With DFT (r2SCAN), we obtain for AsBaO6V (P312, trigonal) a CBM effective mass of 1.30 m₀.
Calculations on Br6PbPu (C2/m, monoclinic) with r²SCAN+rVV10 yield a CBM effective mass of 4.00 m₀.
Calculations on Ba3Sn2Sr (Ibam, orthorhombic) with DFT (r2SCAN) yield a CBM effective mass of 0.18 m₀.
With r²SCAN+U, we obtain for Ba2FeLaO6 (Fm-3m, cubic) a CBM effective mass of 1.20 m₀.
With DFT (r2SCAN), we obtain for F6In3Sc (I4/m, tetragonal) a CBM effective mass of 0.49 m₀.
Calculations on AcCuTeO6 (P312) with DFT (r2SCAN) yield a CBM effective mass of 7.10 m₀.
Calculations on Ba2BiErO6 (C2/m, monoclinic) with DFT (r2SCAN) yield a CBM effective mass of 0.46 m₀.
Calculations on SrAg2RuCl8 (P-1) with r²SCAN+rVV10 yield a CBM effective mass of 5.90 m₀.
Calculations on AgGaTe2 (P21/c, monoclinic) with r²SCAN+rVV10 yield a CBM effective mass of 0.11 m₀.
With DFT (r2SCAN), we obtain for RbIrS2 (R-3m) a CBM effective mass of 0.42 m₀.
With DFT (r2SCAN), we obtain for Mg2(PO4)(OH) (Pnma) a CBM effective mass of 0.49 m₀.
With r²SCAN+rVV10, we obtain for C18H14O (P-1) a CBM effective mass of 10.00 m₀.
Calculations on Ag2Cl6Re (R-3, rhombohedral) with r²SCAN+rVV10 yield a CBM effective mass of 2.70 m₀.
Calculations on AlO8RbSe2 (P-3, trigonal) with DFT (r2SCAN) yield a CBM effective mass of 0.65 m₀.
Calculations on C2H3N (P21/c) with r²SCAN+rVV10 yield a CBM effective mass of 2.10 m₀.
With DFT (r2SCAN), we obtain for Cu2GdHoO2Se2 (P4mm, tetragonal) a CBM effective mass of 0.29 m₀.